Computed values

r2SCAN+rVV10 gives MnNb<sub>2</sub>S<sub>4</sub>Se<sub>2</sub> (No. 156) (spins ferromagnetic) (remark: doubtful: it includes the strain energy of another functional's geometry) an E<sub>f</sub> of -1.01 eV atom⁻¹.

CAM-B3LYP gives NaIn<sub>3</sub>P<sub>2</sub>Te<sub>2</sub> (No. 115) a calculated bandgap of 3.84 eV.

HSE06 predicts that BaNiTe2O8 (R-3) (spins parallel) (remark: doubtful) has a calculated bandgap of 2.40 eV.

r2SCAN+D3(BJ) predicts that MgV<sub>2</sub>O<sub>2</sub>F<sub>8</sub> (No. 12) (+2% biaxial strain in the (001) plane, other dimensions held) has a calculated lowest direct bandgap of 3.680 eV.

SevenNet-l3i5 (machine-learned potential) predicts that BaRuPtO<sub>6</sub> (No. 163) has a cell volume per atom of 15.5 Å3/atom.

r2SCAN+D3(BJ) predicts that rhombohedral S (R-3) (-0.75% biaxial strain in the (11-20) plane) has a calculated lowest direct bandgap of 2.265 eV.

HSE06 gives InGa<sub>2</sub> (No. 139) (+2% uniaxial strain along [100]) (remark: doubtful: differences from other cells or methods may come from unequal k-meshes, smearings or other settings) a cell volume per atom of 21.2 Å3/atom.

optB86b-vdW gives VO<sub>2</sub> (No. 141) a density of electronic states g(E) within roughly 0.2 eV on either side of the Fermi level of 0.590 states/eV per atom, a spin polarization P close to the Fermi level of 96.17 % and a largest atomic spin magnetic moment of 1.053 μB.